[optB88-vdW//r2SCAN+rVV10] pristine (100) surface of TiN, MoCl5 adsorbed on a full inhibitor layer of HCOOH (bound by HCOOH → CHO2* + ½ H2; 5.6 per nm²), less one molecule per cell,, 1.78 nm² supercell (remark: not checked against measurements): ΔE_ads for the molecularly adsorbed state (negative = stable) = -2.43 eV
[ωB97M-V//ωB97X-D3(BJ)] gaseous Rh(CO)⁺, triplet, cation of: carbonylrhodium (remark: the singlet is spin-contaminated, so the true gap is probably about twice this): S–T gap E_singlet − E_triplet (without ZPVE) = 0.25 eV
[r2SCAN+rVV10] pristine Rh(111), Cl atom (in Cl4Nb; bonded to Nb) of reacted NbCl5 (split into Cl4Nb (on Rh) and Cl (on Rh)), areal coverage of 1.01 per square nanometer (remark: other products may be lower): bond distance R(Cl–Nb) = 2.32 Å, Δz above the uppermost heavy atom of the adsorbate-free surface = 3.8 Å
[transition-state theory on r2SCAN+rVV10] SiO2 (amorphous, 4.1 surface F per nm²), tricarbonyl(trimethylenemethane)ruthenium adsorbed, 1.45 nm² periodic slab, gas held at 10 Pa (remark: not checked against measurements; one patch of a glass that a learned potential made; the slab has a lower form): log10 θ_eq of the intact molecule at 250 °C, neglecting reactions = -7.4
[ωB97X-D3(BJ)] gas-phase reaction Al(CH3CH(CH3)O)(CH3)2 + B(OH)(OSiH3)2 → Al(OB(OSiH3)2)(CH3CH(CH3)O)(CH3) + CH4, second reactant: a molecular model of boron's hydroxyl; surface modeled: silica: r_H–C (new bond in product 2) = 1.10 Å, Mayer bond order (MBO) of the newly formed H–C bond in the second product = 1.00
[harmonic transition-state theory on optB88-vdW//rev-vdW-DF2] reaction of adsorbed Al(CH3)2ClF with adsorbed TiF3 to give adsorbed Ti(CH3)F3 and adsorbed Al(CH3)ClF on Al-terminated γ-TiAl(110) (remark: the same calculation in rev-vdW-DF2 missed its lab check on barriers; the saddle is only one stage's, and another may be higher; the barrier may be too low, as DFT didn't follow the whole path; DFT didn't follow the whole path): 200 °C forward rate constant per site at unit coverages, log10(k/s⁻¹) = 5.2, 300 °C forward rate constant per site at unit coverages, log10(k/s⁻¹) = 6.4, 400 °C forward rate constant per site at unit coverages, log10(k/s⁻¹) = 7.1, log10 of the site-normalized backward rate constant in s⁻¹ at unit coverages, 300 °C = 2.7
[r2SCAN+rVV10] Co monomer on Cu(100): distance to the closest Cu atom at the transition state for the easiest surface hop = 2.30 Å, height above the topmost atom of the clean surface at the saddle point of the lowest-barrier hop = 1.81 Å, atoms-in-molecules (AIM) charge at the saddle point of the minimum-barrier hop = 0.16 e, Hirshfeld spin moment (absolute value) of the diffusing adatom at the top of the lowest hopping barrier = 2.16 μB
[PBE0-D3(BJ)//ωB97X-D3(BJ)] reaction WO(OH)2(g) + e⁻ → WO(OH)⁺(g) + OH(g) + 2e⁻ (remark: not checked against measurements): thermodynamic energy threshold E_thr at 0 K = 13.18 eV
[ωB97X-D3(BJ)] gaseous WMe5, name: pentamethyltungsten: E_ZPE = 4.841 eV
[scalar-relativistic r2SCAN] two-atom system of uncharged He and Mn in free space, lowest-energy electronic solution found, head-on encounter, energy as E_CM (remark: not checked against measurements): apsis of the collision at 1000 eV = 0.2177 Å, apsis of the collision at 3000 eV = 0.1156 Å
[r2SCAN+rVV10] free-standing fluorite-type CeO2 (Fm-3m) nanosheet with (110) faces and 8 cation layers, before adsorption (remark: this method missed its lab check): cation layer 1–2 spacing change vs. bulk (layer 1 at surface, avg. of both sides) = -13.5 %, cation layer 2–3 spacing change vs. bulk (layer 1 at surface, avg. of both sides) = 6.9 %, cation layer 3–4 spacing change vs. bulk (layer 1 at surface, avg. of both sides) = -3.3 %, cation layer 4–5 spacing change vs. bulk (layer 1 at surface, avg. of both sides) = 2.5 %
[r²SCAN] a-InGaZnO (In:Ga:Zn = 1:1:2), Ga atom (neighbours O at 1.81, 1.84, 1.85 and 1.90 Å; nearest metal Zn at 2.84 Å), defect-free quenched configuration #3 (remark: not checked against measurements; a learned potential made the glass): initial-state Ga 1s core-level binding energy shift relative to the Ga average in the defect-free film = 0.31 eV